Computed values

compound & case & functional & remark & result \\
\hline
an O vacancy with added NH near the interface of amorphous Al2O3 on β-Ga2O3(-201) & 1.1 Å into the amorphous Al2O3 from interface 1 & DFT-r2SCAN & one site in one model; this method missed its lab check & N–H separation at charge state 0 1.027 angstrom; harmonic N-H stretching-mode wavenumber (q = 0) 3305 1/cm; anharmonic N-H stretch wavenumber, charge state 0 3127 1/cm; harmonic N–deuterium stretch wavenumber, q = 0 2415 1/cm; ν$_{anh}$(N-D), charge 0 2320 1/cm \\
Mg-doped Ru(10$\bar{1}$1) (one substitutional dopant, site 4.4 Å below the surface) & - & RPBE on rescaled rev-vdW-DF2 geometries & the same calculation in rev-vdW-DF2 missed its lab check on pure metals & substitutional energy of Mg at the Ru site (μ_Mg and μ_Ru from the pure solids) 0.58 eV \\